* Ge<sub>2</sub>Au<sub>2</sub>Te<sub>5</sub> (P-3m1), P-3m1 order with 14% unlike pairs: rVV10 energy of formation -0.1 eV per atom